Simulation summary

Compound & Space group & Functional & Hill-averaged shear modulus G$_{H}$ [GPa] & Aggregate Young's modulus Y (VRH) [GPa] & Hill-averaged Poisson ratio & Longitudinal wave velocity of the polycrystalline aggregate [km s⁻¹] & Transverse sound velocity v$_{t}$ of the polycrystalline aggregate [km s⁻¹] & Debye characteristic temperature from elastic data [K] \\
\hline
monoclinic Cu$_{2}$Ga$_{7}$Sr$_{3}$ & C2/m, no. 12 & PET-OMAD-S (machine-learned potential) & 38.55 & 94.11 & 0.221 & 4.168 & 2.496 & 304.8 \\